Simulation summary

Within r2SCAN+rVV10, a F adatom on Au(111) (remark: this method missed its lab check on barriers) is found to have a hopping diffusion barrier in the easiest direction of 0.104 eV. SiI3CH3* dissociation into CH3* + SiI3* on the silicon-terminated (210) surface of HfSi (b < c < a setting) was studied in RPBE//rev-vdW-DF2 (remark: it probably has a faster way to split; only an estimate, as no saddle converged), where its energy of the transition state relative to the gas-phase reactant equals 0.28 eV. Within r2SCAN meta-GGA, Hf on Si's site next to interstitial Cu in alpha-quartz SiO2 (P3221) (charge +1) (remark: such values missed their lab check) is found to have an initial-state O 1s binding-energy shift from the perfect crystal (mean over 2 atoms 1.5 Å from the defect's centre) of 1.40 eV, an initial-state O 1s binding-energy shift from the perfect crystal (mean over 2 atoms 2.9 Å from the defect's centre) of 0.53 eV, an initial-state Si 2p binding-energy shift from the perfect crystal (mean over 2 atoms 2.9 Å from the defect's centre) of 0.76 eV, an initial-state O 1s binding-energy shift from the perfect crystal (mean over 2 atoms 3.3 Å from the defect's centre) of 1.62 eV, an initial-state O 1s binding-energy shift from the perfect crystal (one atom 3.6 Å from the defect's centre) of 0.80 eV and an initial-state O 1s binding-energy shift from the perfect crystal (one atom 3.7 Å from the defect's centre) of 0.81 eV. Within transition-state theory on r2SCAN+rVV10, one He atom in non-crystalline Ta3N5 (at one cell's bottleneck, in a ring of 4 Ta and 4 N atoms, centred 1.84 Å from the nearest atom of the undisturbed glass, closest contact He to N 2.04 Å) (remark: not checked against measurements; a learned potential made the glass; bonds of the glass change; uncertain by an order of magnitude or more; a real film may be far more permeable) is found to have a log10 of the permeability in mol/(m s Pa) (that cell's, dilute gas, 25 °C) of -46.7, a log10 of the permeability in mol/(m s Pa) (that cell's, dilute gas, 200 °C) of -34.5 and a log10 of the permeability in mol/(m s Pa) (that cell's, dilute gas, 400 °C) of -28.3. a shorted capacitor of tetragonal (P42/nmc) ZrO2 (100) between O-ended RuO2(100) electrodes (8 cation planes thick, clamped to the polar phase's lattice, pseudocubic indices, fourfold axis in the plane along the polar phase's long axis, rutile RuO2 strained to fit the film, single domain) was studied in r2SCAN+rVV10 (remark: not checked against measurements; an electrode reconstructed; an interface reacted; sensitive to spin), where its out-of-plane electric field in the film (magnitude) equals 0.0 MV/cm. Within HSE06 hybrid DFT, an O vacancy with added 2 H near the interface of Hf0.5Zr0.5O2/SiO2 on Si(001) (0.1 Å into the amorphous SiO2 from interface 2, the first interface of SiO2 with Hf0.5Zr0.5O2) (remark: one site in one model; this method missed its lab check) is found to have a transition level above valence band of Si (+2/0) of 0.37 eV. CNH on the Si-terminated IrSi(011) surface (axes b < a < c) with a precoverage of 15.3 Si per nm² (A = 1.57 nm²) was studied in optB88-vdW//rev-vdW-DF2 (remark: the same calculation in rev-vdW-DF2 missed its lab check on clean surfaces; the surface itself rearranges; an adsorbed state may be short-lived; the layer is metastable), where its formation energy (against CH4(g), NH3(g) and H2(g)) equals 1.62 eV and its change in adsorption energy from the clean surface (positive if weaker) equals -0.02 eV. Within r2SCAN meta-GGA, the recoil ejection of Al(OH) from the surface of rearranged form of amorphous Al2O3 with OH (kick along the outward normal to the group Al(OH) as a whole, which has 3 Al-O bonds to the surface and whose Al lies 1.63 Å below the highest atom, 1.11 nm² cell at 0 K) (remark: not checked against measurements; a learned potential made the glass) is found to have a frozen-atom removal energy (to take neutral Al(OH) far away with every atom frozen) of 12.03 eV. Within r2SCAN+rVV10, the etch step (*N)2TiF2 + HF(g) + H2O(g) → (*N)TiF3 + *NH + H2O(g) (HF breaking the Ti-N back bond, with H2O as the proton's relay; once the site has reacted with 1 HF; Ti in place of the reacting Si atom; the site also has a dative bond to *NH2) on β-Si3N4(0001) with 6.0 NH2 and 6.0 NH per nm² (1.50 nm² cell) (remark: not checked against measurements; other bonds change too) is found to have a reaction energy (from the separated reactants to the separated products, at the best site found) of -1.65 eV. A C atom (in C9H24N3Zr; bonded to 2 H, N and C; C-N 1.45 Å, C-C 1.53 Å; one of 2 alike) of the adsorbed product of the step Zr(NEtMe)4 → Zr(NEtMe)3* + NEtMe* on TiN(100) (clean surface) (adsorption density 0.86 nm⁻²) was studied in RPBE ΔSCF on r2SCAN+rVV10 geometries (remark: not checked against measurements; the product may have lower forms; the hole is probably overscreened in this small cell), where its core-level C 1s binding-energy shift (relative to C bonded to 2 H, N and C in gaseous Zr(NEtMe)4, after adding the adsorbate-free surface's work function) equals -1.55 eV. the gas-phase abstraction Ga(C2H5)3 + Br → Ga(CH3CH)(C2H5)2 + HBr was studied in transition-state theory with Eckart tunneling on PW6B95-D3(BJ)//ωB97X-D3(BJ) (remark: a lower saddle may exist; the pair may be trapped as a complex), where its log10 of the rate constant in cm³ molecule⁻¹ s⁻¹ (100 °C, high-pressure limit) equals -13.1, its log10 of the rate constant in cm³ molecule⁻¹ s⁻¹ (200 °C, high-pressure limit) equals -12.6, its log10 of the rate constant in cm³ molecule⁻¹ s⁻¹ (300 °C, high-pressure limit) equals -12.3 and its log10 of the rate constant in cm³ molecule⁻¹ s⁻¹ (400 °C, high-pressure limit) equals -12.0. Within HSE06 ΔSCF, a Si atom (bonded to 1 H at 1.48 Å and 3 C at 1.87 to 1.90 Å; bonded to the added H; 0.7 Å into the 4H-SiC from the interface at the Si face (0001) of 4H-SiC) at an O vacancy with added 2 H (charge 0; 1.3 Å into the amorphous SiO2 from the interface at the Si face (0001) of 4H-SiC) in a stack of nitrided SiO2/4H-SiC (polar faces) (remark: atoms' shifts narrowly missed their lab check; one small model of the interface; the frozen core made Si's shifts 12% too large in test molecules) is found to have a core-level Si 2p binding-energy shift (relative to the same atom without the defect) of -0.60 eV. the dissociation step *Co(CO)2(NO) → *Co(CO)2 + *NO on the (110) facet of CoSi2 terminated by both Co and Si was studied in RPBE//rev-vdW-DF2 (remark: this method puts whole depositions too far uphill), where its reaction energy (each species adsorbed separately) equals -0.55 eV. Within HSE06 hybrid DFT, a substitutional Mn impurity at the Ge site (MnGe) in rutile GeO2 (charge 0, spin 3/2, about D2h symmetry, nucleus: Ge with 6 O at 1.87 to 1.91 Å, 3.43 Å from the atom with the most spin, mean of 4 alike) is found to have a quadrupole coupling eQVzz/h of ⁷³Ge of 17.8 MHz, a field-gradient asymmetry η of 0.74, a net spin on the atom (in its Voronoi cell) of 0.002 electrons, a net s spin on the atom (in its PAW sphere) of 0.001 electrons and a net p spin on the atom (in its PAW sphere) of 0.001 electrons. an extra Nb atom in hydrogenated amorphous silicon carbonitride (SiCN:H) with 39% H (mean over cells' lowest sites) was studied in PBEsol on r2SCAN geometries (remark: not checked against measurements; the glass is a bond-switching model; this method may prefer other sites), where its transition level above valence band (+2/+1) equals 0.73 eV and its transition level above valence band (+1/0) equals 1.17 eV. The Be–Al complex (BeGa–AlGa) in wurtzite GaN (#186) (charge -1, atom: Be with 4 N at 1.82 to 1.85 Å, part of the defect) was studied in r2SCAN ΔSCF (remark: such values missed their lab check, which had only other elements), where its core-level Be 1s binding-energy shift (relative to Be on Ga's site at charge -1) equals 0.07 eV. Within rev-vdW-DF2, substitutional Sb on a top-layer site of the ferromagnetic Ni(111) surface is found to have a height of Sb above the clean surface's top atoms of 0.58 Å, a displacement of Sb from the lattice site of 0.58 Å, a distance from Sb to the nearest Ni of 2.57 Å, a Bader charge of Sb of 0.25 e, a change in the slab's magnetic moment of -2.0 μB and a largest displacement of a host atom of 0.04 Å. Migration of the S interstitial in ZrSi2 (#63) (kick-out ground state S_Si, highest-energy saddle point along [100], nearest neighbours of S: 4 Si, 3 Zr, Si host atoms displaced from lattice positions) was studied in r2SCAN meta-GGA, where its shortest S-Si distance equals 2.32 Å, its shortest S-Zr distance equals 2.70 Å and its distance of S from the nearest ideal Si site (a vacated one) equals 0.35 Å. Within r2SCAN meta-GGA, an In atom (bonded to 6 O; 2.69 Å from the defect) at interstitial H (charge +1; as a hydroxyl; nearest metals In at 2.6 Å, In at 2.7 Å, In at 2.8 Å, In at 2.9 Å and In at 3.0 Å) in amorphous InZnO_x (In/Zn = 2/1) (remark: not checked against measurements; a learned potential made the glass; without the cell's charged background, about 0.2 eV higher per unit of positive charge; with the core hole its sign may differ) is found to have an initial-state In 1s binding-energy shift (relative to its element's mean in the defect-free film) of 0.07 eV and an initial-state In 1s binding-energy shift (relative to the same atom without the defect) of -0.04 eV. C on Si's site with added H near the interface of pseudomorphic Si0.75Ge0.25 on Si(001) (3.4 Å into the Si0.75Ge0.25 from interface 1) was studied in HSE06 hybrid DFT (remark: one site in one model; one charge is only metastable; this method missed its lab check), where its transition level above valence band of Si0.75Ge0.25 (+1/0) equals -0.04 eV. An O atom (bonded to 2 In and 1 Ga; 3.83 Å from the defect) at an O vacancy (charge +2; the missing O was bonded to 2 In and 1 Zn; nearest metals Zn at 1.9 Å, In at 1.9 Å, In at 2.3 Å, In at 3.1 Å and In at 3.2 Å) in non-crystalline In–Ga–Zn oxide with [In]:[Ga]:[Zn] = 4:1:1 was studied in r2SCAN meta-GGA (remark: not checked against measurements; a learned potential made the glass; without the cell's charged background, about 0.2 eV higher per unit of positive charge; with the core hole its sign may differ), where its initial-state O 1s binding-energy shift (relative to its element's mean in the defect-free film) equals 0.10 eV and its initial-state O 1s binding-energy shift (relative to the same atom without the defect) equals -0.29 eV. gaseous AsCl2(hmds)⁻ (doublet, anion of: (bis(trimethylsilyl)amino)dichloroarsine) was studied in ωB97X-D3(BJ), where its zero-point energy equals 6.325 eV. An In atom (bonded to 6 O at 2.05 to 2.49 Å) in amorphous InGaO_x (In/Ga = 1/2) (defect-free quenched configuration #6) was studied in HSE06 on r2SCAN geometries (remark: such values missed their lab check, which had only other elements; a learned potential made the glass), where its quadrupole coupling C_Q of ¹¹⁵In equals -161 MHz. the surface step Co(CH2CHCH2)(CO)3(ads) → Co(CH2CHCH2)(CO)2(ads) + CO(ads) on Co/Si-terminated CoSi(100) with a preadsorbed N(CH3)2 coverage of 2.6 nm⁻² (A = 1.56 nm²) was studied in RPBE//rev-vdW-DF2 (remark: an adsorbed state may be short-lived; the reactant is unbound in this method, so this means little), where its activation barrier from the adsorbed reactant equals 0.12 eV.